Calculated properties

* fluorinated monoclinic ZrO2(-111), with 18.0 F per nm², reaction Zr* + PEt3(g) → Zr(PEt3)* at a top Zr atom (originally bonded to 6 F; already out on the surface, 6.4 Å from its lattice site), in a rebuilt form of the surface, 1.33 nm² cell: ωB97M-V//r2SCAN+rVV10 (remark: not checked against measurements; a state may be metastable; the surface has many rebuilt forms, and lower ones may exist; the surface is metastable, as it has a lower form) ΔE_rxn for the ligand-uptake step -1.99 eV
* monoclinic zirconia, germanium-hafnium pair (Ge_Zr–Hf_Zr), charge -1, spin 1/2, about C1 symmetry, nucleus: O with 3 Zr at 2.09 to 2.17 Å, 2.58 Å from the atom with the most spin: HSE06 (remark: this charge is never the stable one) l = 1 component of the spin population in the atom's PAW sphere 0.045 electrons
* corundum (alumina), zinc-hydrogen pair (Zn_Al–Hᵢ), charge +1, spin 1/2, about C1 symmetry, nucleus: H with 1 O at 0.99 Å, part of the defect, 2.52 Å from the atom with the most spin: r2SCAN on HSE06 geometries A_iso(¹H) 0.41 MHz, ¹H anisotropic hyperfine constant b (A∥ = a + 2b) 2.75 MHz, spin density integrated over the atom's Voronoi cell -0.001 electrons
* gas-phase protolytic ligand exchange between Ga(CH₃)₃ and CH₃C(O)OH forming Ga(CH₃C(O)O)(CH₃)₂ and CH₄: CCSD(T)//ωB97X-D3(BJ) ΔH of reaction at 298 K -162.4 kJ/mol